Computed values

Crystal & Symmetry & Case & Method & Result \\
\hline
ferrosoferric oxide & #141 & Ir on the Fe site (Ir$_\text{Fe}$) (6-fold site), 1-in-12 replacement & mBEEF & mean density of states in a window of roughly ±0.4 eV centred on E$_{F}$ 0.471 states/eV per atom; spin polarization P close to the Fermi level -98.20 %; total spin moment m$_{s}$ of the cell 51 μB; max. atomic spin moment m$_{s}$ 4.018 μB \\
Co3 Fe3 Ni9 Pd1 & #6 & Ag on the Co site (Ag$_\text{Co}$) (next to 1 Co, 2 Fe, 7 Ni and 2 Pd), 1-in-6 replacement & PBEsol & mean density of states in a window of roughly ±0.4 eV centred on E$_{F}$ 1.018 states/eV per atom; spin polarization P close to the Fermi level -54.49 %; total spin moment m$_{s}$ of the cell 36.24 μB; max. atomic spin moment m$_{s}$ 2.781 μB \\
B3 Cu2 Rh4 & #38 & neutral antisite B on the Rh sublattice (B$_\text{Rh}$) (site 3 of 4), simulation box of 36 atoms & HSE06 & mean density of states in a window of roughly ±0.4 eV centred on E$_{F}$ 0.225 states/eV per atom \\
As3 Hf1 Y2 & #12 & - & BEEF-vdW & mean density of states in a window of roughly ±0.4 eV centred on E$_{F}$ 0.292 states/eV per atom \\
VCuGa2 & P4/mmm & neutral V-on-Ga antisite, 32-atom cell & LDA & mean density of states in a window of roughly ±0.4 eV centred on E$_{F}$ 0.500 states/eV per atom \\
Ca1 Ga6 Pd4 & #187 & - & HSE03 & mean density of states in a window of roughly ±0.4 eV centred on E$_{F}$ 0.311 states/eV per atom \\
CsCl-type CoGa & - & Sn on the Co site (Sn$_\text{Co}$), 1-in-16 replacement & WC & mean density of states in a window of roughly ±0.4 eV centred on E$_{F}$ 0.572 states/eV per atom; spin polarization P close to the Fermi level 10.12 %; total spin moment m$_{s}$ of the cell 5.659 μB; max. atomic spin moment m$_{s}$ 0.493 μB \\
Mo$_{2}$GaC MAX phase & - & - & HSE12s & mean density of states in a window of roughly ±0.4 eV centred on E$_{F}$ 0.450 states/eV per atom \\